DFT results

Ni$_{15}$O$_{24}$Ti$_4$ [P$\bar{3}$m1] was studied in r2SCAN+DMFT at 600 K with no U on the anions, paramagnetic, at long wavelengths, where its long-wave refractive index by DMFT equals 2.22.
CrLiO$_4$Pd [Imma] (double counting: fixed, bands: r2scan, kelvin: 600, wavelength: 633) was studied in r2SCAN+DMFT at 600 K with no U on the anions and a fixed double counting, paramagnetic, at long wavelengths, where its long-wave refractive index by DMFT equals 2.85.
Within r2SCAN+DMFT at 600 K with no U on the anions and a fixed double counting, paramagnetic, at long wavelengths, Cr$_3$O$_4$ [I4$_1$/amd] (double counting: fixed, bands: r2scan, kelvin: 600, wavelength: 633) is found to have a long-wave refractive index by DMFT of 2.76.
Fe$_2$O$_7$Pt$_2$ [P$\bar{1}$] was studied in PBEsol+DMFT at 600 K with no U on the anions, paramagnetic, at long wavelengths, where its long-wave refractive index by DMFT equals 3.02.
Ni$_5$O$_6$ [R$\bar{3}$m] (double counting: following, bands: r2scan, kelvin: 600, wavelength: 633) was studied in r2SCAN+DMFT at 600 K with no U on the anions, paramagnetic, at long wavelengths, where its long-wave refractive index by DMFT equals 2.04.
La2NiO4 [P42/ncm] (double counting: fixed, bands: r2scan, kelvin: 600, wavelength: 633) was studied in r2SCAN+DMFT at 600 K with no U on the anions and a fixed double counting, paramagnetic, at long wavelengths, where its long-wave refractive index by DMFT equals 2.59.
O$_6$Pb$_2$TiV [Pmm2] was studied in r2SCAN+DMFT at 600 K with no U on the anions, paramagnetic, at long wavelengths, where its long-wave refractive index by DMFT equals 2.58.
Within r2SCAN+DMFT at 600 K with no U on the anions and a fixed double counting, paramagnetic, at long wavelengths, LiMnCrO4 [P4122] (double counting: fixed, bands: r2scan, kelvin: 600, wavelength: 633) is found to have a long-wave refractive index by DMFT of 2.76.
Within r2SCAN+DMFT at 600 K with no U on the anions, paramagnetic, at long wavelengths, GdNiO$_2$ [C2/m] is found to have a long-wave refractive index by DMFT of 2.11.
LaMoO$_3$ [Pnma] (double counting: following, bands: r2scan, kelvin: 600, wavelength: 633) was studied in r2SCAN+DMFT at 600 K with no U on the anions, paramagnetic, at long wavelengths, where its long-wave refractive index by DMFT equals 2.73.